Simulation summary

Within GGA-PBEsol, MgAs₂ (space group I4₁22) (2 GPa) is found to have a lowest zone-centre optic mode frequency (negative when imaginary) of 70.99 cm⁻¹, a mean κ_lat (T = 300 K) of 3.037 W/(m·K), a phonon thermal conductivity κph in the plane normal to c at 300 K of 2.482 W/(m·K), a lattice thermal conductivity κL along c at 300 K of 4.146 W/(m·K) and an isotopically pure lattice thermal conductivity κ_pure at 300 K, averaged over x, y and z of 3.050 W/(m·K). CaSb₂SnO₆ (space group R3) was studied in LDA, where its computed Eg (direct) equals 3.065 eV.